Simulation summary

Calculations on the bcc W Σ13 (431)[-111] symmetric tilt grain boundary containing Si (1 solute atom per 1.02 nm²) with RPBE (remark: the same calculation in r2SCAN missed its lab check) yield a segregation energy from a substitutional site in bulk W (negative if bound) (most stable site) of -1.08 eV.